| formula | case | theory | remark | result |
|---|---|---|---|---|
| W(110) with a (2×1) array of threefold-coordinated O adatoms at a coverage of 0.5 ML | reaction Ru(tmm)(CO)3 → C7H5O3Ru* + H* (by C-H scission, on the surface's metal atoms; Ru(tmm)(CO)3 = tricarbonyl(trimethylenemethane)ruthenium), 1.13 nm² cell | optB88-vdW//r²SCAN+rVV10 | r2SCAN+rVV10 missed its lab check on barriers; a bond of the adsorbed molecule is much longer than in the gas; a lower, reacted state exists; a structure isn't fully relaxed; the saddle may be that of another motion | activation barrier (from the adsorbed state) 0.84 eV |
| (101) face of α-cristobalite (SiO2) bearing 4.9 single silanol groups per square nanometer | reaction O-H* + Mo(PhEt)2 → O-Mo(PhEt)(PhEt·H)* (Mo(PhEt)2 = bis(ethylbenzene)molybdenum), 1.63 nm² cell, gas at 10 Pa | transition-state theory on r²SCAN+rVV10 | this method missed its lab check on sticking probabilities; a lower path may exist | Arrhenius activation energy of the reaction from the adsorbed state (250 °C) 1.27 eV; log10 of the prefactor of the reaction from the adsorbed state in s⁻¹ (250 °C) 11.8; log10 of the rate constant of the reaction from the adsorbed state in s⁻¹ (250 °C) -0.5; log10 of the reverse rate constant in s⁻¹ (250 °C) 4.3; log10 of the forward rate per site in s⁻¹, ignoring the reverse reaction (250 °C) -5.8 |
| clean ruthenium (0001) surface | reaction TiBr4 → TiBr4* (between the inhibitors) at a full inhibitor layer of (dimethylamino)trimethylsilane (bound by SiMe3(NMe2) → SiC5H14N* + ½ H2; 1.9 per nm²), 1.57 nm² cell, gas at 10 Pa | transition-state theory on optB88-vdW//r²SCAN+rVV10 | not checked against measurements; from a constrained structure, not a true saddle; the adsorbed precursor is ionized, so this holds only at about one per cell; the inhibitors move aside, over an unknown barrier; the top may be a constrained point on the way into the layer; with estimated vibrations | Arrhenius activation energy of the reaction from the adsorbed state (400 °C) 0.06 eV; log10 of the rate constant of the reaction from the adsorbed state in s⁻¹ (400 °C) 12.4; log10 of the forward rate per site in s⁻¹, ignoring the reverse reaction (400 °C) 4.0 |
| amorphous-like RuO2 layer on Ru(0001) with 3.8 surface OH per nm² (modelling Ru's native oxide) | isopropoxodimethylaluminium adsorbed, 1.57 nm² cell | optB88-vdW//r²SCAN+rVV10 | not checked against measurements; a lower, reacted state exists; its electronic state is in doubt; one patch of a glass that a learned potential made; the adsorbed molecule has a nearly broken bond; the reference surface relaxed to a lower form | molecular adsorption energy (negative if bound) -2.90 eV |
| amorphous Si3N4 with 4.3 NH2 and 4.3 NH per nm² | reaction N-H* + Ir(MeCp)(chd) → N-Ir(chd)* + MeCpH (Ir(MeCp)(chd) = (1,3-cyclohexadiene)(methylcyclopentadienyl)iridium), 1.16 nm² cell | r²SCAN+rVV10 | this method missed its lab check on barriers; a higher saddle may lie on the way; its edge-sharing tetrahedra may be unusually reactive; one patch of a glass that a learned potential made; the slab has a lower form | activation barrier (from the adsorbed state) 1.86 eV; transition-state energy (relative to the separated reactants) 0.92 eV |
| distorted cubic TaN(100), bare | HfCl4 adsorbed on a full inhibitor layer of 3-hexyne (bound by hexyne → C6H9* + ½ H2; 3.2 per nm²), 1.54 nm² cell | r²SCAN+rVV10 | not checked against measurements; the ideal slab's distortion is peculiar to this cell | molecular adsorption energy (negative if bound) -0.50 eV |
| GaN(0001) with every outermost Ga atom capped, 75% by OH and 25% by H2O | reaction O-H* + MoF6 → O-MoF5* + HF, 1.05 nm² cell, gas at 10 Pa | transition-state theory on r²SCAN+rVV10 | this method missed its lab check on sticking probabilities; a higher saddle may lie on the way; the polar slab has an unscreened field; the slab has a lower form | log10 of the reverse rate constant in s⁻¹ (250 °C) 10.0; log10 of the reaction probability per collision (250 °C) 0.0 |
| Si(100)-(2×1):H with one H per dimer atom | reaction C4H10O3P* + H2 → BuPO3H2 + H* at a full inhibitor layer of butylphosphonic acid (bound by BuPO3H2 + H* → PC4H10O3* + H2; 5.1 per nm²), 1.18 nm² cell | ωB97M-V//r²SCAN+rVV10 | r2SCAN+rVV10 missed its lab check on layers' densities and losses; from a constrained structure, not a true saddle | activation barrier (from the adsorbed state) 2.88 eV; transition-state energy (relative to the separated reactants) 2.82 eV |
| bare TiN(100) | reaction 4 PC8H18O3* → P2C16H34O5* + PC8H19O3* + PC8H17O3* + H2O* at a full inhibitor layer of octylphosphonic acid (bound by OctPO3H2 → PC8H18O3* + ½ H2; 5.0 per nm²), 1.78 nm² cell | transition-state theory on rev-vdW-DF2//r²SCAN+rVV10 | r2SCAN+rVV10 missed its lab check on layers' densities and losses; a higher saddle may lie on the way; other bonds change too; the saddle may be that of another motion; with estimated vibrations | Arrhenius activation energy of the forward reaction (250 °C) 1.80 eV; log10 of the rate constant of the forward reaction in s⁻¹ (250 °C) -3.9; log10 of the forward rate per site in s⁻¹, ignoring the reverse reaction (250 °C) -3.9 |
| clean platinum (111) surface | tricarbonyl(trimethylenemethane)ruthenium adsorbed on a full inhibitor layer of butylphosphonic acid (bound by BuPO3H2 → PC4H10O3* + ½ H2; 4.8 per nm²), 1.67 nm² cell | rev-vdW-DF2//r²SCAN+rVV10 | not checked against measurements | molecular adsorption energy (negative if bound) -0.30 eV |
| amorphous HfO2 surface with an OH density of 6.7 nm⁻² | reaction Hf(NEtMe)4 → HfC12H32N4(H)* (in which the surface's O-H bond parts, with what it took from the surface in brackets; Hf(NEtMe)4 = tetrakis(ethylmethylamido)hafnium) at a full inhibitor layer of bis(dimethylamino)dimethylsilane (bound by SiMe2(NMe2)2 + H* → SiC4H12N* + C2H7N; 1.7 per nm²), 1.19 nm² cell, gas at 10 Pa | transition-state theory on optB88-vdW//r²SCAN+rVV10 | not checked against measurements; a product has no bond to the surface, and might desorb; one patch of a glass that a learned potential made; with estimated vibrations | log10 of the reverse rate constant in s⁻¹ (250 °C) 11.0 |
| amorphous MoO3 with 4.1 OH per nm² (a model of molybdenum's native oxide) | reaction Mo(PhEt)2 → Mo(PhEt)* + PhEt (Mo(PhEt)2 = bis(ethylbenzene)molybdenum), 1.46 nm² cell, gas at 10 Pa | transition-state theory on r²SCAN+rVV10 | this method missed its lab check on sticking probabilities; a lower path may exist; an upper limit; from a constrained structure, not a true saddle; one patch of a glass that a learned potential made; the final products' energy is unknown; the product isn't quite the equation's; with estimated vibrations | log10 of the net rate per site in s⁻¹, ignoring competing reactions (150 °C) -0.5; log10 of the net rate per site in s⁻¹, ignoring competing reactions (250 °C) 2.0; log10 of the net rate per site in s⁻¹, ignoring competing reactions (350 °C) 3.6; log10 of the net rate per site in s⁻¹, ignoring competing reactions (450 °C) 4.0 |
| (0001)-oriented 4H-SiC whose topmost Si atoms each carry one chemisorbed H | tetrakis(ethylmethylamido)hafnium adsorbed, 1.56 nm² cell | r²SCAN+rVV10 | on the hexagonally stacked one of this polytype's two terraces | shortest distance from the molecule's H to the surface's H 2.24 Å; net Bader charge of the adsorbed molecule -0.01 e |
| hydroxylated ZrO2(-111) in the monoclinic phase, with 4.5 bridging OH/nm² | reaction Zr(NMe2)4 → Zr(NMe2)3* + NMe2* (Zr(NMe2)4 = tetrakis(dimethylamido)zirconium) at a full inhibitor layer of butanethiol (bound by BuSH + OH* → C4H9S* + H2O; 3.0 per nm²), less one molecule per cell,, 1.33 nm² cell, gas at 10 Pa | transition-state theory on rev-vdW-DF2//r²SCAN+rVV10 | not checked against measurements; a lower path may exist; from a constrained structure, not a true saddle; in the adsorbed product the ligand only bridges to the surface; the product can fall back, so it assumes a further step that takes 1 s; the rate leaves out the wait in a deeper state, so may be far too fast; the top may be a constrained point on the way into the layer; the top of the way in, as none of the reaction's own was located; with estimated vibrations | log10 of the net rate per site in s⁻¹, ignoring competing reactions (150 °C) -4.2; log10 of the net rate per site in s⁻¹, ignoring competing reactions (250 °C) -7.5; log10 of the net rate per site in s⁻¹, ignoring competing reactions (350 °C) -9.7 |
| bare CoSi2(111), ending in a Si-Co-Si trilayer | reaction Hf(NMe2)4 → C8H23HfN4* + H* (by C-H scission; Hf(NMe2)4 = tetrakis(dimethylamido)hafnium) at a full inhibitor layer of butanethiol (bound by BuSH → C4H9S* + H*; 3.6 per nm²), less one molecule per cell,, 1.10 nm² cell, gas at 10 Pa | transition-state theory on rev-vdW-DF2//r²SCAN+rVV10 | not checked against measurements; assumes that the H is carried off; other bonds change too; with estimated vibrations | log10 of the net rate per site in s⁻¹, ignoring competing reactions (150 °C) -14.3; log10 of the net rate per site in s⁻¹, ignoring competing reactions (250 °C) -13.3; log10 of the net rate per site in s⁻¹, ignoring competing reactions (350 °C) -12.5 |
| bare Co(0001) | reaction CoCp(CO)2 → Co(C5H5)(CO)* + CO* (CoCp(CO)2 = dicarbonyl(cyclopentadienyl)cobalt), 0.84 nm² cell | RPBE//r²SCAN+rVV10 | not checked against measurements | reaction energy (from the separated reactants to the adsorbed products) -1.07 eV |
| amorphous Al2O3 with 7.2 OH per nm² | reaction O-H* + SiHCl3 → O-SiCl3* + H2, 1.11 nm² cell | optB88-vdW//r²SCAN+rVV10 | r2SCAN+rVV10 missed its lab check on barriers; a higher saddle may lie on the way; includes a surface proton's move; one patch of a glass that a learned potential made; other bonds change too; the slab has a lower form | activation barrier (from the adsorbed state) 0.69 eV |
| Si0.5Ge0.5(100) with OH on each dimer's Si and H on its Ge, on alternate sides of the row | MoCl5 adsorbed on a full inhibitor layer of (dimethylamino)trimethylsilane (bound by SiMe3(NMe2) + H* → SiC3H9* + C2H7N; 3.3 per nm²), less one molecule per cell,, 1.22 nm² cell, gas at 10 Pa | transition-state theory on HSE06-D3(BJ)//r²SCAN+rVV10 | not checked against measurements; an electron may have moved between the precursor and the surface; its electronic state is in doubt; one random arrangement of the alloy; with estimated vibrations | log10 of the equilibrium fractional coverage by the intact molecule, ignoring reactions (400 °C) -4.9 |
| amorphous TiO2 with 4.1 OH per nm², carrying the product of Mo(C6H6)2 → Mo(C6H6)* + C6H6 | reaction Mo(C6H6)* + H2 → MoH(C6H6·H)*, 1.46 nm² cell | rev-vdW-DF2//r²SCAN+rVV10 | not checked against measurements; one patch of a glass that a learned potential made; the precursor's own reaction is doubtful; the product is barely a minimum; the reference surface relaxed to a lower form | reaction energy (from the separated reactants to the adsorbed products) 0.27 eV |
| clean copper (100) surface | reaction Ru(EtCp)2 → C14H17Ru* + H* (by C-H scission; Ru(EtCp)2 = bis(ethylcyclopentadienyl)ruthenium) at a full inhibitor layer of aniline (bound by aniline → C6H6N* + ½ H2; 3.9 per nm²), 1.01 nm² cell, gas at 10 Pa | transition-state theory on rev-vdW-DF2//r²SCAN+rVV10 | not checked against measurements; assumes that the H is carried off; crowded by its periodic images; with estimated vibrations | log10 of the net rate per site in s⁻¹, ignoring competing reactions (150 °C) -25.2; log10 of the net rate per site in s⁻¹, ignoring competing reactions (250 °C) -20.6; log10 of the net rate per site in s⁻¹, ignoring competing reactions (350 °C) -17.4 |
| wurtzite-type CoO(0001) surface with a bridging OH coverage of 5.7 nm⁻² (model of the native oxide of Co) | bis(ethylcyclopentadienyl)ruthenium adsorbed on a full inhibitor layer of 3-hexyne (bound by hexyne + H* → C6H11*; 2.8 per nm²), 1.40 nm² cell | transition-state theory on optB88-vdW//r²SCAN+rVV10 | not checked against measurements; this method nearly closes the oxide's gap; with estimated vibrations | Arrhenius activation energy of molecular desorption (250 °C) 0.75 eV; log10 of the rate constant of molecular desorption in s⁻¹ (150 °C) 9.3; log10 of the rate constant of molecular desorption in s⁻¹ (250 °C) 11.0; log10 of the rate constant of molecular desorption in s⁻¹ (350 °C) 12.2 |
| bare C54 TiSi2(001) surface | H2 adsorbed on a full inhibitor layer of butylphosphonic acid (bound by BuPO3H2 → PC4H10O3* + H*; 3.8 per nm²), 1.57 nm² cell | r²SCAN+rVV10 | this method missed its lab check on layers' densities and losses; the slab has a lower form | molecular adsorption energy (negative if bound) -0.03 eV |
| bare Mo(110) versus aminated monoclinic HfO2(001), with 3.8 bridging NH2 and 3.8 bridging OH per nm² | initial uptake of MoCl5 with no inhibitor, precursor at 10 Pa | transition-state theory on r²SCAN+rVV10 (no better than guessing on published processes) | this method missed its lab check on sticking probabilities; first steps on ideal surfaces, not a film's selectivity; the slab has a lower form; this approach missed its lab check on selectivity; uptake on Mo(110) may be too high | log10 of the uptake rate on Mo(110) over that on nitrided HfO2 (250 °C) 0.0; log10 of the uptake rate on Mo(110) over that on nitrided HfO2 (400 °C) 0.0; log10 of the uptake rate on Mo(110) over that on nitrided HfO2 (550 °C) 0.0 |
| Mo(110), with half a layer of O in threefold hollows (2×1) | tetrakis(dimethylamido)hafnium adsorbed on a full inhibitor layer of butanethiol (bound by BuSH → C4H9S* + ½ H2; 5.0 per nm²), 1.82 nm² cell | transition-state theory on optB88-vdW//r²SCAN+rVV10 | not checked against measurements; with estimated vibrations | log10 of the rate constant of molecular desorption in s⁻¹ (150 °C) 9.2; log10 of the rate constant of molecular desorption in s⁻¹ (250 °C) 11.1; log10 of the rate constant of molecular desorption in s⁻¹ (350 °C) 12.4 |